DFT results

GW (G0W0 from PBE) run on monoclinic NaHS (space group #11), [001], [010] shear strain component = +3.6% finished: theoretical bandgap = 5.28 eV
HSE06@PBE run on rhombohedral Li₂BiNbO₆ (space group #146) finished: theoretical bandgap = 3.08 eV
HSE03 run on BaSrTi2O6 (space group P4/mmm), P4/mmm order with 67% unlike pairs (remark: doubtful: the cells may differ in a second way, such as a distortion that only some of them made, so their differences needn't come from the stated change) finished: theoretical bandgap = 2.91 eV; vs measured: Ba0.5Sr0.5TiO3 (alloy, Pm-3m): optical gap = 3.96 eV (film)
HSE06 run on Ge7Si (space group Pmm2), +3% biaxial strain in the (100) plane finished: theoretical bandgap = 0.20 eV